DFT results

According to r2SCAN+rVV10, against HSE06's band edges, a zinc atom occupying an aluminum lattice site in Al$_2$SeTe$_2$ (Cc) has a deepest defect level measured from the nearest band edge of 0.73 eV and a Zn acceptor level above the valence band maximum of 0.73 eV.

According to a hydrogen-like model (on r2SCAN+rVV10's band mass), an oxygen atom occupying a nitrogen lattice site in In$_2$N$_4$SnZn (Pmn2$_1$) (remark: a hydrogen-like estimate) has a deepest defect level measured from the nearest band edge of 0.01 eV and a dopant donor level below the CBM of 0.01 eV.

At the r2SCAN+rVV10, against HSE06's band edges level, interstitial hydrogen in BeCuInMgTe$_4$ (Pc) shows a deepest defect level measured from the nearest band edge of 0.64 eV, a position of the defect's donor level below E$_{CBM}$ of 1.23 eV, an acceptor ionization energy of 0.64 eV and a ΔE$_{form}$(H_i, q = +1) at the VBM of 1.19 eV.

According to r2SCAN, against HSE06's band edges, a phosphorus atom occupying a sulfur lattice site in CuKSSe$_3$TiZn (P1) has a deepest defect level measured from the nearest band edge of 1.25 eV, an acceptor ionization energy of 1.25 eV, a classical capture barrier of 0.92 eV and an E$_{peak}$ of the acceptor emission of 1.13 eV.

According to r2SCAN, against HSE06's band edges, interstitial hydrogen in ordered Rb$_{0.5}$K$_{0.5}$CuTe (P2/m) has a deepest defect level measured from the nearest band edge of 0.08 eV and an acceptor ionization energy of 0.08 eV.

According to a hydrogen-like model (on r2SCAN+rVV10's band mass), interstitial hydrogen in Ag$_2$HgS$_2$SnTe$_2$ (C2) (remark: a hydrogen-like estimate) has a deepest defect level measured from the nearest band edge of 0.01 eV and a position of the defect's donor level below E$_{CBM}$ of 0.01 eV.

According to r2SCAN, against HSE06's band edges, interstitial fluorine in CN$_4$Si$_2$ (Aea2) has a deepest defect level measured from the nearest band edge of 1.60 eV and an acceptor ionization energy of 1.60 eV.

At the r2SCAN, against HSE06's band edges level, a magnesium atom occupying a scandium lattice site in S$_3$ScY (Fddd) shows a deepest defect level measured from the nearest band edge of 0.16 eV and an acceptor transition level of the dopant relative to the valence-band maximum of 0.16 eV.

According to r2SCAN+rVV10, against HSE06's band edges, interstitial hydrogen in N$_2$O$_2$S$_3$ (C2/c) has a deepest defect level measured from the nearest band edge of 0.54 eV, a position of the defect's donor level below E$_{CBM}$ of 1.60 eV, an acceptor ionization energy of 2.05 eV and a ΔE$_{form}$(H_i, q = +1) at the VBM of 0.27 eV.

According to r2SCAN+rVV10, against HSE06's band edges, an antimony atom occupying a tellurium lattice site in ordered Cd$_{0.5}$Zn$_{0.5}$Te (P$\bar{4}$m2) has a deepest defect level measured from the nearest band edge of 0.60 eV, an acceptor ionization energy of 0.60 eV, a classical capture barrier of 1.18 eV and an E$_{peak}$ of the acceptor emission of 1.01 eV.

According to r2SCAN+rVV10, against HSE06's band edges, a nitrogen atom occupying an oxygen lattice site in carbon dioxide (CO$_2$) (Cmce) has a deepest defect level measured from the nearest band edge of 3.92 eV, a position of the defect's donor level below E$_{CBM}$ of 8.20 eV, an acceptor ionization energy of 4.52 eV, a classical capture barrier of 7.22 eV and an E$_{peak}$ of the acceptor emission of 3.98 eV.

According to r2SCAN+rVV10, against HSE06's band edges, a potassium atom occupying a barium lattice site in ordered Ba$_2$PtHf$_{0.5}$Ti$_{0.5}$O$_6$ (P$\bar{3}$m1) has a deepest defect level measured from the nearest band edge of 0.43 eV and an acceptor transition level of the dopant relative to the valence-band maximum of 0.43 eV.